DFT results

## Hf2S3Se in Cm, sheet, 3 layers
r²SCAN+D3(BJ) results
computed smallest direct gap: 1.245 eV

## cristobalite-like germanium(IV) selenide in I-42d, (110) surface plane, 10.2-Å-thick slab
r²SCAN results
computed smallest direct gap: 1.690 eV
measured: bulk GeSe2 (P21/c): band gap 2.5 eV (crystalline)

## In3P2As in P3m1, (11-20) surface, 8.3 Å film
DFT-LDA results
computed smallest direct gap: 1.087 eV

## KYS2 in R-3m, (11-20) surface plane, 4.1-Å-thick slab
r²SCAN+D3(BJ) results
computed smallest direct gap: 3.559 eV

## ordered Ga0.5Al0.5As in Pmc21, (010) surface plane, 6.9-Å-thick slab
GGA-PBEsol results
computed smallest direct gap: 1.365 eV

## HfO2 in Pca21, (100) surface, 7.8 Å film
GGA-PBEsol results
computed smallest direct gap: 4.063 eV
measured: bulk HfO2 (phase not stated): smallest direct gap 5.9 eV

## MgZnSSe in P3m1, (11-20) surface plane, 6.1-Å-thick slab
PBE+U results
computed smallest direct gap: 2.761 eV

## MoSSe in P-3m1, two-dimensional (2D) nanosheet, 2L
PBE+D3(BJ) results
computed smallest direct gap: 1.639 eV